r2SCAN shifted to the HSE06 gap predicts that double perovskite TaLuCa$_{2}$O$_{6}$ has a direct absorption onset at α = 1 μm⁻¹ of 5.80 eV, a calculated onset–gap separation (E$_{onset}$ − E$_{gap}$) of 0.12 eV, a direct absorption onset at α = 10 μm⁻¹ of 5.96 eV, a 589 nm absorption coefficient due to k-conserving transitions of 0.00 per μm and an ideal solar conversion efficiency of a 0.5 micron thick PV cell without phonon-assisted absorption of 0.0 %.
r2SCAN shifted to the HSE06 gap predicts that NaAg2RhF6 (R-3) has a direct absorption onset at α = 1 μm⁻¹ of 4.35 eV, a calculated onset–gap separation (E$_{onset}$ − E$_{gap}$) of 0.57 eV, a direct absorption onset at α = 10 μm⁻¹ of 5.25 eV, a 589 nm absorption coefficient due to k-conserving transitions of 0.00 per μm and an ideal solar conversion efficiency of a 0.5 micron thick PV cell without phonon-assisted absorption of 0.0 %.
r2SCAN shifted to the HSE06 gap gives In$_{2}$BP$_{3}$O$_{12}$ (P6$_{3}$/m) a direct absorption onset at α = 1 μm⁻¹ of 6.75 eV, a calculated onset–gap separation (E$_{onset}$ − E$_{gap}$) of 0.69 eV, a direct absorption onset at α = 10 μm⁻¹ of 7.38 eV, a 589 nm absorption coefficient due to k-conserving transitions of 0.00 per μm and an ideal solar conversion efficiency of a 0.5 micron thick PV cell without phonon-assisted absorption of 0.0 %.
r2SCAN shifted to the HSE06 gap gives BiSmBa$_{2}$O$_{6}$ (R-3) (remark: 4f levels left out) a direct absorption onset at α = 1 μm⁻¹ of 4.16 eV, a calculated onset–gap separation (E$_{onset}$ − E$_{gap}$) of 0.45 eV, a direct absorption onset at α = 10 μm⁻¹ of 4.42 eV, a 589 nm absorption coefficient due to k-conserving transitions of 0.00 per μm and an ideal solar conversion efficiency of a 0.5 micron thick PV cell without phonon-assisted absorption of 0.1 %.